DFT results

r²SCAN gives YHf2Ga2 (P4/mbm) a Ga 4p electron count per atom (filled states) of 2.4 and a Ga 4p-band center vs. EF (occupied states) of -2.43 eV.

r²SCAN predicts that rhombohedral CsZnP3O9 (#146) has a formation energy per atom of -2.3 eV/atom.

r²SCAN gives KNaCu2Se2 (P-3m1) a formation energy per atom of -0.8 eV/atom.

r²SCAN+U gives tetragonal potassium barium chromium fluoride (KBa2Cr2F11) (#139) an unsigned quadrupole coupling constant (QCC) of Ba of 20.2 MHz, a max. NQR freq. (Ba) of 10.1 MHz, a zz component of the Cr electric-field-gradient tensor in its principal axis system of 0.66 ×10²¹ V/m², a (Vxx − Vyy)/Vzz at the Cr site of 0.00, an unsigned quadrupole coupling constant (QCC) of Cr of 2.39 MHz and a max. NQR freq. (Cr) of 1.19 MHz.